| crystal | space group | method | result |
|---|---|---|---|
| CoCa5O6 | C2/m, no. 12 | r2SCAN+U | mean electron mass 5.00 electron masses |
| Rb6Au2Br3Cl | C2/m | HSE | calculated least direct gap 3.91 eV; calculated band gap with spin-orbit coupling 3.71 eV; calculated least direct gap with spin-orbit coupling 3.85 eV |